formula; system; method; remark; ⁷¹Ga quadrupole coupling C_Q (eQV_zz/h) [MHz]; quadrupolar asymmetry parameter ηQ
reduced-density amorphous InGaZnO4 (ρ = 5.24 g cm⁻³); "Ga atom (bonded to 4 O; 3.58 Å from the defect) at an O vacancy holding two H (charge +2; as one H on metal and a hydroxyl; the missing O was bonded to 2 Ga and 1 Zn; nearest metals Ga at 1.9 Å, Ga at 1.9 Å, Zn at 2.6 Å, In at 3.6 Å and Ga at 3.8 Å)"; r2SCAN; "such values missed their lab check; a learned potential made the glass"; -20.3; 0.29